{"formula": "hexagonal mercury (Hg)", "sg": "P6/mmm, #191", "case": "-1.6% uniaxial strain along [0001]", "xc": "PBE+D3", "average Fermi velocity [10⁵ m/s]": 10.59}
{"formula": "AgInSn", "sg": "Cm", "case": "+2% biaxial strain in the (010) plane", "xc": "revPBE", "remark": "doubtful", "average Fermi velocity [10⁵ m/s]": 9.816}
{"formula": "monoclinic Bi3 Pb1", "sg": "Cm, #8", "xc": "PBE", "remark": "doubtful", "average Fermi velocity [10⁵ m/s]": 7.540}
{"formula": "alpha′-Ag3In", "case": "at 20 GPa", "xc": "PBEsol", "average Fermi velocity [10⁵ m/s]": 13.36, "free-carrier plasma energy averaged over all directions [eV]": 9.018, "directionally averaged resistivity–mean free path product [10⁻¹⁶ Ω m²]": 8.324}
{"formula": "orthorhombic Co1 Ni1 Pd1 Ru1", "sg": "Pmmm, #47", "xc": "PBE", "average Fermi velocity [10⁵ m/s]": 2.623, "spin polarisation of the electronic states near the Fermi level [%]": -18.25, "maximum spin magnetic moment on a single atom [Bohr magnetons]": 1.807}
{"formula": "AlCu", "sg": "R-3m", "case": "-0.5% biaxial strain in the (10-10) plane", "xc": "LDA", "remark": "doubtful", "average Fermi velocity [10⁵ m/s]": 7.819}
{"formula": "rhombohedral Ga1 In1 N1 Sb1", "sg": "R3m, #160", "case": "-0.8% uniaxial strain along [0001]", "xc": "r2SCAN", "remark": "doubtful", "average Fermi velocity [10⁵ m/s]": 4.616}
{"formula": "PbTiCSn", "sg": "Pmm2", "case": "at 1 GPa", "xc": "PBE+D3(BJ)", "remark": "doubtful", "average Fermi velocity [10⁵ m/s]": 3.970}